Calculated properties

r2SCAN+rVV10 run on marcasite-type iron diselenide, (010) surface plane, 14.5 Å thick film (remark: doubtful) finished: EA = 4.9 eV
DFT (PBEsol) run on Cd2STe [P3m1, No. 156], (11-20) surface plane, 6.5 Å thick film finished: EA = 3.8 eV
r2SCAN+rVV10 run on MgCdS2 [P3m1], (11-20) surface, 12.2 Å film finished: EA = 3.7 eV
r2SCAN meta-GGA run on beta-disilver telluride [P2_1/c, No. 14], (010) surface plane, 8.8 Å thick film finished: EA = 4.8 eV
DFT (PBE) run on BaTeS2 [P-42_1m, No. 113], (100) surface plane, 7.2 Å thick film finished: EA = 4.0 eV
HSE06@PBE run on Al2O3 (aluminum(III) oxide), thin (0001)-oriented layer, film thickness ~11 Å finished: EA = 1.4 eV
vdW-DF run on O1-NiO2 [P-3m1], sheet, 2 layers finished: EA = 7.4 eV
DFT (PBEsol) run on indium gallium selenide (In2GaSe3), 2D slab finished: EA = 4.3 eV
DFT (PBE) run on CaHF [F-43m], (110) surface, 11.6 Å film finished: EA = 1.0 eV
DFT (PBE) run on chalcopyrite magnesium silicon nitride [I-42d, No. 122], (110) surface plane, 8.1 Å thick film finished: EA = 2.8 eV
r2SCAN+rVV10 run on Hf4PtS8Te2, 2D slab finished: EA = 5.0 eV
DFT (PBEsol) run on potassium sodium chloride (K2Na3Cl5) [I4/mmm, No. 139], (100) surface plane, 4.2 Å thick film finished: EA = 1.7 eV
PBE+D3(BJ) run on GeSiN2O [P2_1, No. 4], (100) surface plane, 14.4 Å thick film finished: EA = 3.8 eV
HSE06@PBE run on zinc-blende GaAs [F-43m], (110) surface, 16.3 Å film finished: EA = 4.0 eV [expt.: electron affinity = 4.07 eV (single crystal, (110) face, photoelectric threshold minus gap)]
PBE+D3 run on zircon-type lutetium(III) phosphate [I4_1/amd, No. 141], (110) surface plane, 4.8 Å thick film finished: EA = 2.9 eV
PBEsol+D3(BJ) run on In2TeSe [R3m, No. 160], 2D slab, 1-layer slab (remark: doubtful) finished: EA = 4.2 eV
r2SCAN+D3(BJ) run on lanthanum lutetium oxide (La3LuO6) [Cm, No. 8], (010) surface plane, 3.8 Å thick film finished: EA = 1.1 eV
WC run on thortveitite (scandium pyrosilicate) [C2/m, No. 12], (110) surface plane, 10.1 Å thick film finished: EA = 3.0 eV
HSE06@PBE run on Si2CO2 [I-4m2, No. 119], 2D slab, layer count 2 finished: EA = 4.0 eV
revPBE+D3(BJ) run on In2PSb [R3m, No. 160], (11-20) surface plane, 6.7 Å thick film finished: EA = 4.3 eV
PW91 run on α-gallium sesquioxide [R-3c, No. 167], (0001) surface plane, 4.5 Å thick film finished: EA = 4.0 eV [expt.: Ga2O3 (C2/m): electron affinity = 4 eV]
PBE+D4 run on alpha-magnesium dihydride, (100) surface plane, 20.1 Å thick film finished: EA = 3.0 eV
r2SCAN meta-GGA run on LiGaO2 (lithium metagallate) [I4_1/amd, No. 141], (001) surface plane, 10.7 Å thick film finished: EA = 3.7 eV
HSE06 hybrid DFT run on ZrTiO4 (zirconium titanate) [C2/m, No. 12], (100) surface plane, 10.1 Å thick film finished: EA = 3.5 eV
r2SCAN+D3(BJ)-ATM run on Al6As5P [P31m, No. 157], (10-10) surface plane, 12.1 Å thick film finished: EA = 3.7 eV
DFT (PBE) run on CsLiCrO4 (lithium cesium chromate) [F-43m, No. 216], (110) surface plane, 5.8 Å thick film (remark: doubtful) finished: EA = 2.5 eV
HSE06 hybrid DFT run on CdSb [Pbca], (001) surface, 8.5 Å film finished: EA = 3.7 eV
r2SCAN meta-GGA run on Si (elemental silicon) [C2/m, No. 12], (001) surface plane, 17.4 Å slab, dangling bonds saturated with H finished: EA = 4.0 eV
r2SCAN+D3(BJ) run on InGaSeTe [R3m, No. 160], 2D slab, layer count 2 (remark: doubtful) finished: EA = 4.5 eV
HSE06@PBE run on InBAsP [Pmn2_1, No. 31], (100) surface plane, 3.7 Å thick film finished: EA = 3.8 eV
HSE06 hybrid DFT run on zinc-blende SiGe, (110) surface plane, 6.0 Å slab, dangling bonds saturated with H finished: EA = 2.9 eV
PBE+D3(BJ) run on monoclinic gallium monotelluride [C2/m, No. 12], 2D slab, layer count 2 finished: EA = 3.7 eV